Calculated properties

HSE06 run on Sn2OF2 in C2/m finished: net magnetic moment = 0.00 μB per atom